First-principles data

r2SCAN+U run on TiFe₂O₄ (No. 4) finished: average Bader volume of Fe = 9.9 Å3, average Bader volume of Ti = 6.9 Å3, average Bader volume of O = 12.0 Å3
r2SCAN meta-GGA run on Sr2YTaO6 (I4/m) finished: average Bader volume of Sr = 17.0 Å3, average Bader volume of Y = 11.8 Å3, average Bader volume of Ta = 8.8 Å3, average Bader volume of O = 14.4 Å3
r2SCAN meta-GGA run on Pd₁₂MoMg₃ (No. 123) finished: average Bader volume of Mg = 5.4 Å3, average Bader volume of Mo = 13.2 Å3, average Bader volume of Pd = 17.7 Å3
r2SCAN meta-GGA run on Al₈Cu₄Lu (No. 139) finished: average Bader volume of Lu = 15.4 Å3, average Bader volume of Cu = 18.5 Å3, average Bader volume of Al = 12.8 Å3
r2SCAN meta-GGA run on SnNa₄O₃ (No. 9) finished: average Bader volume of Na = 9.7 Å3, average Bader volume of Sn = 33.3 Å3, average Bader volume of O = 20.1 Å3
r2SCAN meta-GGA run on Sn₂LiNa₃O₆ (No. 12) finished: average Bader volume of Na = 7.8 Å3, average Bader volume of Li = 3.2 Å3, average Bader volume of Sn = 10.1 Å3, average Bader volume of O = 15.1 Å3
r2SCAN meta-GGA run on Sr3Al2HfO9 (P-3m1) finished: average Bader volume of Sr = 15.5 Å3, average Bader volume of Al = 3.1 Å3, average Bader volume of Hf = 9.4 Å3, average Bader volume of O = 13.0 Å3
r2SCAN+rVV10 run on Bi₂InNa₃ (No. 14) finished: average Bader volume of Na = 11.1 Å3, average Bader volume of In = 30.2 Å3, average Bader volume of Bi = 57.2 Å3
r2SCAN meta-GGA run on Pd₁₂RhFe₆ (No. 148) finished: average Bader volume of Fe = 11.1 Å3, average Bader volume of Rh = 15.0 Å3, average Bader volume of Pd = 15.7 Å3
r2SCAN meta-GGA run on TiAu2Zn3 (C2/m) finished: average Bader volume of Ti = 10.9 Å3, average Bader volume of Au = 22.0 Å3, average Bader volume of Zn = 13.9 Å3
r2SCAN+rVV10 run on C11H13BrN2O (P21) finished: average Bader volume of C = 9.6 Å3, average Bader volume of H = 6.1 Å3, average Bader volume of O = 18.0 Å3, average Bader volume of N = 13.8 Å3, average Bader volume of Br = 35.5 Å3
r2SCAN meta-GGA run on Ni₂CeB₂C (No. 139) finished: average Bader volume of Ce = 17.1 Å3, average Bader volume of Ni = 11.8 Å3, average Bader volume of B = 6.5 Å3, average Bader volume of C = 13.0 Å3
r2SCAN meta-GGA run on Y3GaS6 (Cmc21) finished: average Bader volume of Y = 14.7 Å3, average Bader volume of Ga = 12.8 Å3, average Bader volume of S = 28.7 Å3
r2SCAN meta-GGA run on A15 CoV₃ finished: average Bader volume of V = 11.0 Å3, average Bader volume of Co = 16.1 Å3
r2SCAN meta-GGA run on Ca3AgIn2 (Cmmm) finished: average Bader volume of Ca = 15.4 Å3, average Bader volume of Ag = 36.6 Å3, average Bader volume of In = 40.0 Å3
r2SCAN+rVV10 run on C13H17N3O4 (P-1) finished: average Bader volume of C = 8.5 Å3, average Bader volume of H = 6.2 Å3, average Bader volume of O = 15.7 Å3, average Bader volume of N = 10.8 Å3